Simulation summary

- LiWF6 (space group P-1): r²SCAN+U shifted to the HSE06 gap calculated excess of the optical onset over the energy gap 3.95 eV, direct absorption edge (α = 10 μm⁻¹) 6.18 eV, direct absorption coefficient at 589 nm 0.00 per μm, η<sub>max</sub> of an ideal 0.5 μm thick solar cell (direct transitions only) 2.5 %